Computed values

Stillinger-Weber (force field) gives zinc-blende ZnSe (-0.8% (001) biaxial strain) an energy relative to the unstrained structure of 0.826 meV/atom and an average in-plane stress (σxx + σyy)/2 (tensile > 0) of -0.726 GPa.
rSCAN predicts that strontium calcium oxide (SrCaO₂) [P4/mmm] (remark: doubtful: it includes the strain energy of another functional's geometry) has a ΔE_mix vs. Fm3̄m SrO and Fm3̄m CaO of 56.40 meV/atom.